Formula  System  Theory  Result
gaseous Si(OSiH3)3(OCH2CH3)  -  ωB97X-D3(BJ)  electric dipole magnitude 1.65 D
gaseous SFBr  name: bromofluorosulfur  ωB97M-V without VV10//ωB97X-D3(BJ)  permanent dipole moment (PDM) 0.86 D
two-atom system of uncharged Ge and Ru in free space  lowest-energy state found, μ > 0 for Ru(δ+) polarity  scalar-relativistic r2SCAN  dipole moment μ at an interatomic distance of 1.3 Å 0.66 D; dipole moment μ at an interatomic distance of 1.4 Å 0.69 D; dipole moment μ at an interatomic distance of 1.5 Å -0.33 D; dipole moment μ at an interatomic distance of 1.6 Å 0.15 D; dipole moment μ at an interatomic distance of 1.8 Å 0.81 D; dipole moment μ at an interatomic distance of 2 Å 1.09 D
gaseous BCl2(acac)  acac: acetylacetonato  PBE0-D3(BJ)  dipole moment of the molecule, μ 7.62 D; HOMO energy, E$_{HOMO}$ -7.71 eV; computed ε$_{LUMO}$ − ε$_{HOMO}$ 5.11 eV; E$_{ZPE}$ 318.3 kJ/mol; standard molar entropy at 298 K 426 J/(mol K); harmonic frequency of the strongest IR band 1610 1/cm
gaseous AlH3(NEtMe2)  -  PBE0-D3(BJ)  dipole moment of the molecule, μ 5.17 D; HOMO energy, E$_{HOMO}$ -7.27 eV; computed ε$_{LUMO}$ − ε$_{HOMO}$ 6.86 eV; E$_{ZPE}$ 452.9 kJ/mol; standard molar entropy at 298 K 386 J/(mol K); harmonic frequency of the strongest IR band 757 1/cm
two-atom system of uncharged Mg and Mo in free space  lowest-energy state found, μ > 0 for Mo(δ+) polarity  scalar-relativistic r2SCAN  dipole moment μ at an interatomic distance of 0.5 Å 1.66 D; dipole moment μ at an interatomic distance of 0.6 Å 2.98 D; dipole moment μ at an interatomic distance of 0.7 Å 3.02 D; dipole moment μ at an interatomic distance of 0.8 Å 3.18 D; dipole moment μ at an interatomic distance of 0.9 Å 0.92 D; dipole moment μ at an interatomic distance of 1 Å 0.62 D
two-atom system of uncharged Se and Au in free space  lowest-energy state found, μ > 0 for Au(δ+) polarity  scalar-relativistic r2SCAN  dipole moment μ at an interatomic distance of 1.4 Å 1.04 D; dipole moment μ at an interatomic distance of 1.5 Å 1.30 D; dipole moment μ at an interatomic distance of 1.6 Å 1.50 D; dipole moment μ at an interatomic distance of 1.8 Å 1.78 D; dipole moment μ at an interatomic distance of 2 Å 1.93 D; dipole moment μ at an interatomic distance of 2.2 Å 1.99 D
gaseous SnCl3(NSi2H6)  NSi2H6: disilylamido  PBE0-D3(BJ)  dipole moment of the molecule, μ 1.63 D; HOMO energy, E$_{HOMO}$ -8.21 eV; computed ε$_{LUMO}$ − ε$_{HOMO}$ 5.56 eV; E$_{ZPE}$ 158.2 kJ/mol; standard molar entropy at 298 K 479 J/(mol K); harmonic frequency of the strongest IR band 929 1/cm
gaseous InH2Cl  name: chlorodihydridoindium  ωB97M-V without VV10//ωB97X-D3(BJ)  permanent dipole moment (PDM) 2.79 D
gaseous SiCl3OCH3  -  PBE0-D3(BJ)  static dipole moment 1.89 D; HOMO eigenvalue -9.10 eV; computed HOMO–LUMO separation 8.67 eV; ZPVE 127.5 kJ/mol; standard molar entropy at 298 K 384 J/(mol K)
gaseous GeCl(OiPr)3  -  PBE0-D3(BJ)  dipole moment of the molecule, μ 0.14 D; HOMO energy, E$_{HOMO}$ -8.21 eV; computed ε$_{LUMO}$ − ε$_{HOMO}$ 7.68 eV; E$_{ZPE}$ 780.6 kJ/mol; standard molar entropy at 298 K 598 J/(mol K); harmonic frequency of the strongest IR band 1007 1/cm
gaseous Co(SiH2Cl)Cl(CO)3  -  ωB97X-D3(BJ)  electric dipole magnitude 3.19 D
gaseous Rh(HCOO)(PF3)2  -  ωB97X-D3(BJ)  electric dipole magnitude 0.22 D
gaseous YCp3(OMe2)  -  PBE0-D3(BJ)  dipole moment of the molecule, μ 4.03 D; HOMO energy, E$_{HOMO}$ -5.33 eV; computed ε$_{LUMO}$ − ε$_{HOMO}$ 4.88 eV; E$_{ZPE}$ 877.8 kJ/mol; standard molar entropy at 298 K 597 J/(mol K); harmonic frequency of the strongest IR band 797 1/cm
gaseous ZrPhCl3  name: trichloro(phenyl)zirconium  ωB97M-V without VV10//ωB97X-D3(BJ)  permanent dipole moment (PDM) 2.48 D
gaseous SrF  name: strontium monofluoride  ωB97M-V without VV10//ωB97X-D3(BJ)  permanent dipole moment (PDM) 3.41 D